First-principles data

When InAlSe₂ (#15) is calculated with MACE-MPA-0 (machine-learned potential), the atomic volume is 28.4 A^3/atom. When CdHgTe₂ (#156) is calculated with Stillinger-Weber (force field), the atomic volume is 33.8 A^3/atom. When ZnCdHg₃STe₄ (#8) is calculated with r2SCAN meta-GGA, the atomic volume is 32.0 A^3/atom. We ran DFT (PBEsol) on BaSr2Ag12 (Fmmm) and found that its atomic volume is 22.8 A^3/atom. We ran HSE06 hybrid DFT on Ga2NbPO8 (P-4) and found that its atomic volume is 18.9 A^3/atom. When Cd₂Hg₂ZnSe₃S₂ (#8) is calculated with DFT (PBEsol), the atomic volume is 25.8 A^3/atom. We ran r2SCAN meta-GGA on CrMoFe (#65) (remark: doubtful) and found that its atomic volume is 13.0 A^3/atom. We ran r2SCAN meta-GGA on MoWO6 (P4mm) and found that its atomic volume is 14.1 A^3/atom. We ran vdW-DF-cx on NaCd₂InS₄ (#8) and found that its atomic volume is 26.1 A^3/atom. When ScIrGa (P-62m) is calculated with r2SCAN meta-GGA, the atomic volume is 17.0 A^3/atom. When Pd₄Au₂Cu₅ (#12) is calculated with r²SCAN+SOC, the atomic volume is 13.9 A^3/atom. When Ni5Al3 (Cmmm) is calculated with EAM (force field), the atomic volume is 11.2 A^3/atom.